First-principles data

Os₂ZrSc in Fm-3m, cubic / r²SCAN / ρ 12.67 g/cm³ / energy above the convex hull of competing phases 6 meV atom⁻¹ / cohesive energy of the solid 7.04 eV per atom / density of states at the Fermi level 0.49 per eV per atom
V₂NiO₅ in Cmcm, orthorhombic, temperature: 300 / Boltzmann equation in PET-OMat, on a structure that the potential relaxed and DFT didn't / isotropic average of the lattice thermal conductivity κl at 300 K from MLP-based BTE calculations 3.70 W/(m·K) / phonon thermal conductivity in the direction of highest conductivity at 300 K from Boltzmann transport calculations with an ML potential 5.04 W/(m·K) / lattice thermal conductivity along the least conductive direction at 300 K (BTE, machine-learned potential) 2.19 W/(m·K) / max/min LTC anisotropy at 300 K (MLIP-BTE) 2.30 / mean lattice contribution to the thermal conductivity at 300 K with all elements monoisotopic (Boltzmann equation, machine-learnt potential) 3.71 W/(m·K) / average phonon linewidth-to-frequency ratio at 300 K from the Boltzmann transport equation with a machine-learned interatomic potential 3.84 %
ZnGaAsS in R3m, temperature: 300, mass of: Ga, mass: 27.0 / Boltzmann equation in r2SCAN, with Ga's mass set to 27 / average lattice thermal conductivity at 300 K (BTE, r2SCAN) with the atomic mass of one element changed 20.24 W/(m·K) / phonon thermal conductivity κph in the highest-κ direction at 300 K, from the Boltzmann equation with r2SCAN and a modified mass for one element 20.59 W/(m·K) / lowest directional κL at 300 K (r2SCAN, phonon BTE, mass of one element altered) 19.54 W/(m·K) / κL,max/κL,min at 300 K (r²SCAN, BTE, mass of one element modified) 1.05 / mean phonon thermal conductivity of the isotopically pure crystal at 300 K from the Boltzmann transport equation in r2SCAN, with the mass of one element altered 20.93 W/(m·K) / average frequency-normalised phonon broadening at 300 K from Boltzmann transport in r2SCAN with a modified mass for one element 1.04 %
Cd₂Rb₂Si₂O₇ in P-31m, trigonal / r2SCAN+rVV10 / formation energy -2.32 eV per atom
rock-salt HfC in Fm-3m / r2SCAN, from the Fermi surface / direction-averaged plasma frequency 3.70 eV
In₂RhBa in Cmcm, orthorhombic / r²SCAN / ρ 7.46 g/cm³ / energy above the convex hull of competing phases -13 meV atom⁻¹ / cohesive energy of the solid 3.65 eV per atom / density of states at the Fermi level 0.45 per eV per atom
Lu2Au2In in P4/mbm / r²SCAN / bulk elastic modulus 98 GPa
AlCuSeS in Cc, monoclinic, temperature: 300 / r²SCAN / c-axis κ_lat at 300 K from first-principles Boltzmann transport (r²SCAN) 6.58 W/(m·K)
γ-In₂Se₃ / r²SCAN / largest longitudinal-mode acousto-optic figure of merit 102.10 10⁻¹⁵ s³/kg / Brillouin figure (n⁷p²/ρv)_max 1821.8 10⁻⁹ m² s/kg / dn_avg/dP 49.22 10⁻³ per GPa / largest stress-optical coefficient 21.67 per TPa
BiSr₃N in Pm-3m, cubic / AMSET without the carriers' screening of phonons (r2SCAN's bands fitted to HSE06's, with spin-orbit coupling) / fraction of hole scattering due to polar phonons in the pure crystal at 600 K 99 % / thermoelectric power factor (PF) anisotropy ratio, best/worst axis, with hole doping optimized for the best axis (AMSET, T = 600 K) 1.0 / AMSET best-axis power factor S²σ at optimal hole doping at 600 K 4.6 μW/(cm K²) / electrical conductivity σ computed with AMSET for 10¹⁹ cm⁻³ hole doping at 600 K 85 S/cm / hole drift mobility μ computed using AMSET at a carrier density of 10¹⁹ cm⁻³ and 600 K 53 cm² V⁻¹ s⁻¹
Sr₇SiN₆ in Pbcn, orthorhombic / a learned potential, harmonic, on a structure that the potential relaxed and DFT didn't / lowest Γ-point optical phonon frequency from a machine-learned potential (negative if imaginary) 52 cm^-1 / highest Γ-point phonon frequency without LO-TO splitting (machine-learning potential) 731 cm^-1 / MLIP-predicted frequency of the softest cell-doubling mode (negative for an unstable mode) 37 cm^-1 / imaginary soft-mode frequency from an ML potential (most negative value, 0 if none) 0 cm^-1 / upper limit of the phonon spectrum predicted by an ML potential 741 cm^-1 / MLIP-predicted mean phonon wavenumber 275 cm^-1
kagome-staircase V₂Ni₃O₈ / r2SCAN with the gap of HSE06, with independent particles / film extinction coefficient at 365 nm 0.00 / n (film, λ = 365 nm) 2.63
Al₅P₃Se₃ in Pmm2, orthorhombic / HSE06 / calculated electronic band gap 1.67 eV
Zr4TiN5 in I4/m / r²SCAN / absolute reflectance anisotropy between polarizations at 633 nm 1 points / mean imaginary relative permittivity ε″ due to interband transitions in the 800–2500 nm range 8.1 / average C_abs/V of a small sphere in water (λ = 700–1350 nm) 1.21 μm² per μm³ / average C_abs/V of a small sphere in water (λ = 400–700 nm) 60.3 μm² per μm³
PtCa₂O₄(110) surface in Pbam, orthorhombic / r²SCAN / ionization potential (IP) 1.83 eV
Mg2CdO3 in I4/mmm, wavelength: 470, thickness: 500, diameter: 20, bias: 1.2, gap: HSE06, bands: semilocal / a photodiode's simulation (drift-diffusion, with HSE06's gap and AMSET on r2SCAN's bands) / quantum efficiency at a wavelength of 470 nm 0.00 % / bandwidth-efficiency product (BEP) 0.00 GHz
Si₈Te₇Se in R3m, rhombohedral, temperature: 300 / HSE06 (remark: k-mesh untested) / lattice thermal conductivity along the most conductive direction at 300 K from the Boltzmann transport equation with HSE06 4.41 W/(m·K) / isotopically pure mean κL at 300 K (HSE06, BTE) 3.86 W/(m·K) / a-axis lattice thermal conductivity at 300 K (BTE, HSE06) 4.41 W/(m·K) / b-axis lattice thermal conductivity at 300 K (HSE06, phonon BTE) 4.41 W/(m·K) / lattice thermal conductivity along the c axis at 300 K (BTE, HSE06) 2.52 W/(m·K)
PtLaBa₂ in P4/nmm, tetragonal / vdW-DF3-opt2 / average volume per atom 42.8 Å3/atom
Dy₅Se₇ in C2/m, monoclinic / r²SCAN / ρ 7.33 g/cm³ / energy above the convex hull of competing phases 17 meV atom⁻¹ / density of states at the Fermi level 0.13 per eV per atom
InNaSe₂ in R-3m, rhombohedral / Boltzmann equation in r2SCAN / off-diagonal share of the lattice thermal conductivity at 300 K from r2SCAN Boltzmann transport 9.39 % / r2SCAN Boltzmann-transport lattice thermal conductivity anisotropy (highest/lowest direction) at 300 K 2.05 / lattice thermal conductivity along the least conductive direction at 300 K (BTE, r2SCAN) 1.13 W/(m·K) / mean fractional phonon linewidth at T = 300 K from r²SCAN Boltzmann transport calculations 3.62 % / κl,avg at T = 300 K (r²SCAN) 1.92 W/(m·K)
pyrite-type SnO2 in Pa-3, wavelength: 248, thickness: 2000, diameter: 50, bias: 3, gap: HSE06, bands: semilocal, shift: 1.9 / HSE06, with r2SCAN's spin-orbit correction and a shift set by hand (remark: with an input set by hand) / calculated bandgap of the photodiode absorber 4.56 eV
GaHfGe in Cmcm, orthorhombic / r²SCAN / bulk elastic modulus 118 GPa
RuTeSe in P2₁3, cubic / r2SCAN+rVV10 / αV/3 at 300 K (r2SCAN, full QHA) 7.6 ×10⁻⁶ K⁻¹ / r²SCAN fraction of the positive part of CTE(300 K) compensated by modes with γi < 0 0.00 %
HgAg₂GeS₄ in Pna2₁, orthorhombic / r²SCAN / net spin moment 0.00 μB per atom